First-principles data

AlZnAu2In (#156) by LDA -> average volume per atom 18.4 Å³/atom
RuRh2 (#71) by vdW-DF-cx -> heat of formation 0.01 eV per atom
Sr2Hf3O8 (C2/m), at 4.5 GPa by HISS+SOC -> calculated E_g^dir 7.022 eV
MoTa4Ti (#12), +1.5% [100] uniaxial strain, lateral dimensions fixed by GAM -> DOS within ~0.2 eV of E_F 1.288 states/eV per atom